Simulation summary

Formula	Symmetry	System	Functional	Remark	Average electron effective mass [m₀]	measured
ordered SrTi₀.₅Hf₀.₅O₃	P4/mmm	-	DFT-PBEsol	doubtful	0.64	-
ordered HfSn₀.₂₅Ge₀.₂₅Si₀.₅O₄	P4̄m2	+1.5% (001) biaxial strain, out-of-plane dimension fixed	DFT-PBE	-	0.68	-
SnO₂	P3₂21	-	DFT (LDA)	-	0.26	SnO2 (P42/mnm): electron mass = 0.3 m_e (density-of-states)
Mg₂SnO₃	P3̄m1	-	DFT-PBEsol	-	0.44	-
PbB₂GeO₆	R3̄	-	DFT-PBEsol	-	0.56	-
ordered Mg₀.₂₅Cd₀.₂₅Zn₀.₅O	Pmm2	-3% (100) biaxial strain, out-of-plane dimension fixed	DFT (LDA)	-	0.18	-
SnGe₂N₄	R3m	-	rev-vdW-DF2	-	0.12	-
LiCuCl₂	R3̄m	at 12 GPa	r²SCAN+D3(BJ)	-	0.78	-
LuNbO₄	P2₁	-	DFT-PBEsol	-	1.76	-
SnSb2S2Te2	-	sheet, +1% biaxial strain in its plane	DFT-PBEsol	-	0.29	-
ScAlO₃	Pm3̄m	-	DFT-r2SCAN	-	0.64	-
BiScSe₂Te	R3m	-	GLLB-SC	-	0.91	-
Zr2N2O	P1	-	DFT-PBE	-	1.01	-
SnWO₅	Amm2	-	DFT-r2SCAN	doubtful: the gap is so narrow that the bands may be inverted	0.30	-
Ca2CrMoO8	I-4m2	-	DFT-PBE	doubtful	1.92	-
Lu₂GaScO₆	P6̄m2	uniaxial strain ε = +3% along [11̄00]	DFT (LDA)	-	0.86	-